{"formula": "IrCu3Ag2", "sg": "P-3m1", "xc": "r2SCAN", "volume [Å^3/atom]": 13.9}
{"formula": "BaAs3", "sg": "P2_1/c, monoclinic", "xc": "r2SCAN", "volume [Å^3/atom]": 29.2}